Calculated properties

According to r2SCAN meta-GGA, the (110) surface of Ta5Fe (P4/mmm) (9.0 Å film) (remark: doubtful) has a work function of 4.67 eV.
At the r2SCAN+SOC level, a sheet of Ge2Te3 (#162) (1 layer) shows a work function of 5.08 eV.
At the PBEsol+SOC level, a (001) film of Fe4Co3 (about 10 Å thick ({100} on the underlying cubic axes), with Ru for the outermost Fe) shows a work function of 4.87 eV.
At the HSE06 hybrid DFT level, a (10-10)-oriented surface of Mg6AuBi2 intermetallic (#189) (6.6 Å film) shows a work function of 3.92 eV.
According to MS-PBEl, a (001)-oriented surface of NbSn intermetallic (#63) (4.4 Å film) has a work function of 4.05 eV.
According to DFT (PBEsol), the (100) surface of Nb4Au (C2/m) (6.7 Å film) has a work function of 3.68 eV.
According to r2SCAN meta-GGA, a (110)-oriented surface of barium lutetium tungsten oxide (Ba2LuWO6) (#225) (8.8 Å film) has a work function of 3.41 eV.
According to r2SCAN meta-GGA, a (101)-oriented surface of V8Cr intermetallic (#139) (5.6 Å film) has a work function of 3.78 eV.
According to mBEEF, a (110)-oriented surface of lithium nickel silicide (LiNi2Si) (#225) (9.7 Å film) has a work function of 4.13 eV.
At the r2SCAN+SOC level, the (11-20) surface of Ti4InSnC2 (P-6m2) (6.2 Å film) shows a work function of 3.62 eV.
At the r2SCAN meta-GGA level, a (010)-oriented surface of V2Ni13 intermetallic (#2) (11.4 Å film) shows a work function of 4.62 eV.
According to DFT (PBEsol), a (001) film of CaIn2Ir4Ge4 (about 13 Å thick (on the ordered crystal's own axes)) has a work function of 4.93 eV.
According to HISS, the (100) surface of LaPt2Zn2 (I4/mmm) (8.0 Å film) has a work function of 3.76 eV.
At the r2SCAN meta-GGA level, a sheet of V2CS2 (P-3m1) (2 layers) shows a work function of 5.60 eV.
At the DFT (PBEsol) level, a (100)-oriented surface of lanthanum ruthenium germanide (LaRuGe) (#129) (8.6 Å film) shows a work function of 3.37 eV.
At the HSE12s level, a (11-20)-oriented surface of Mo2Ru3Ni intermetallic (#156) (8.1 Å film) shows a work function of 4.19 eV.
According to optPBE-vdW, the (001) surface of V7W2Mo2 (C2/m) (11.4 Å film) has a work function of 4.30 eV.
At the EV93 level, a (110) film of CaMgY2 intermetallic (about 8 Å thick (on the ordered crystal's own axes), with Na for the outermost Ca) shows a work function of 2.86 eV.
According to r2SCAN meta-GGA, a (100)-oriented surface of strontium nickel germanide (SrNiGe2) (#65) (6.2 Å film) has a work function of 3.70 eV.
At the r2SCAN meta-GGA level, a (11-20)-oriented surface of tantalum tungsten molybdenum carbide (TaWMo2C4) (#156) (4.4 Å film) shows a work function of 4.27 eV.
At the DFT (PBEsol) level, a (10-10)-oriented surface of ordered W1.5Mo1.5Al (#155) (6.0 Å film) shows a work function of 4.42 eV.
According to HSE06 hybrid DFT, a (110)-oriented surface of Ti2Rh intermetallic (#139) (10.7 Å film) has a work function of 4.23 eV.
At the r2SCAN meta-GGA level, a (010)-oriented surface of iron arsenide (Fe5As) (#65) (5.9 Å film) (remark: doubtful) shows a work function of 4.77 eV.
At the r2SCAN meta-GGA level, a (10-10)-oriented surface of RhCoPt2 intermetallic (#166) (7.8 Å film) (remark: doubtful) shows a work function of 5.07 eV.
According to HSE06 hybrid DFT, a (010)-oriented surface of Sc2AgGa2 intermetallic (#12) (8.5 Å film) has a work function of 3.97 eV.
At the r2SCAN+SOC level, a (100)-oriented surface of Pt2Pd2Sn intermetallic (#12) (9.4 Å film) shows a work function of 4.82 eV.
According to PBEsol+SOC, a (11-20)-oriented surface of FePd3 intermetallic (#166) (5.4 Å film) has a work function of 4.84 eV.
According to DFT (PBEsol), a (101)-oriented surface of La4PdZn intermetallic (#124) (7.0 Å film) has a work function of 2.99 eV.
At the DFT (PBEsol) level, a (100)-oriented surface of In4PAs2Sb (#121) (9.2 Å film) shows a work function of 4.62 eV.
At the DFT (PBEsol) level, a (100) film of Co2Pd2Ni5 (about 10 Å thick (on the ordered crystal's own axes), with Fe for the outermost Co) shows a work function of 4.33 eV.
According to HSE06 hybrid DFT, a (100) film of ScNi2B2C (about 8 Å thick (on the ordered crystal's own axes), with Pd for the outermost Ni) has a work function of 4.34 eV.
At the DFT (PBEsol) level, a (001)-oriented surface of WPd12 intermetallic (#204) (11.0 Å film) shows a work function of 5.07 eV.